formula, symmetry, system, theory, result, experiment
hcp Mg, -, no spin, r²SCAN, theoretical density 1.80 g/cm^3; cohesive energy 1.71 eV per atom; density of states at the Fermi level 0.363 per eV per atom, "Mg (P63/mmc): cohesive energy = 145 kJ/mol (0 K); Mg (hexagonal, P63/mmc): density = 1.75 g/cm³ (293 K)"
Er2GeS, R-3m, -, r²SCAN, theoretical density 8.06 g/cm^3; energy above the convex hull of competing phases 38 meV per atom; density of states at the Fermi level 0.18 per eV per atom, -
SmBr3, Cmcm, no spin, r2SCAN+rVV10, theoretical density 5.56 g/cm^3, "SmBr3 (rhombic, Cmcm): density = 5.4 g/cm³"
Zn3Mg8GeTe12, P1, -, r2SCAN+rVV10, theoretical density 4.27 g/cm^3; energy above the convex hull of competing phases 51 meV per atom; cohesive energy 3.01 eV per atom, -
SrBaO2, I41/amd, -, r²SCAN, theoretical density 5.54 g/cm^3; energy above the convex hull of competing phases 29 meV per atom; cohesive energy 5.22 eV per atom, -
HfZn2O4, C2/m, -, r²SCAN, theoretical density 6.96 g/cm^3; energy above the convex hull of competing phases 68 meV per atom; cohesive energy 5.45 eV per atom, -
Ta44YB90, C2/m, -, r²SCAN, theoretical density 12.12 g/cm^3; energy above the convex hull of competing phases 66 meV per atom; cohesive energy 7.43 eV per atom; density of states at the Fermi level 0.29 per eV per atom, -
CuNi5Si3, P63/mcm, -, r²SCAN, theoretical density 7.53 g/cm^3; energy above the convex hull of competing phases 37 meV per atom; cohesive energy 5.00 eV per atom; density of states at the Fermi level 0.39 per eV per atom, -